First-principles data

With r²SCAN+U, we obtain for BaTi₈O₁₆(010) in #2 (half a plane of Ba termination above 2 O, from the bulk band edges) an ionization energy of 3.55 eV.